Calculated properties

Crystal  Symmetry  Case  Theory  Remark  Average volume per atom [A^3/atom]
Cu₀.₄₆₇Pd₀.₅₃₃RhO₂  #166  random alloy  r²SCAN  -  11.9
CrTeI  #59  -  r²SCAN+rVV10  -  30.1
BaZr₀.₇₅Bi₀.₂₅O₃  #221  random alloy  r²SCAN  -  15.3
LaNi₀.₇₅Fe₀.₂₅O₃  #167  random alloy  r²SCAN+U  One of its two starts of the spins gave no result, and may have been far lower, so its energies are only upper limits  11.6